Within SevenNet-0+D3(BJ) (machine-learned potential), a Ge_Sn center (site 1 of 2) in tin(IV) nitride [P31c] (1 in 12) is found to have a substitutional energy of -0.59 eV.
Si substituting for P in cristobalite-type BPO4 [I-4] (1 in 5) was studied in DFT (PBEsol), where its substitutional energy equals 1.39 eV.
A Te_Se center (site 2 of 3) in SSeSn [P3m1] (1 in 12) was studied in vdW-DF-cx (remark: doubtful: it includes the strain energy of another functional's geometry), where its substitutional energy equals 0.62 eV.
An As_Sn center in Si3Sn [P-4m2] (1 in 8) was studied in DFT-LDA (remark: doubtful: it includes the strain energy of another functional's geometry), where its substitutional energy equals 0.15 eV.